Calculated properties

Formula; Symmetry; Case; Method; Remark; Surface energy [J/m2]
orthorhombic Zn₃Cs₄F₁₀(021); Cmce; -; r²SCAN; -; 0.38
orthorhombic VAgRb₂Te₄(013); Fddd; -; r2SCAN+rVV10; perhaps lowered by a distortion; 0.23
hexagonal Ni₆GeP₂(101̄1); P6̄2c; no spin; r²SCAN; -; 1.31
rhombohedral AgScC₂O₆(0001); R3̄; another cut; r2SCAN+rVV10; may be polar; 1.04
tetragonal BePt₅Ta(112); P4/mmm; -; r²SCAN; -; 2.13
KGd2H2S2; R-3m; (0001) surface; r²SCAN; -; 0.60
monoclinic Pt₂Pd₅Fe₂(310); C2/m; -; r²SCAN; -; 1.66
La6O8(O2); C2/m; (100) surface; r²SCAN; -; 0.85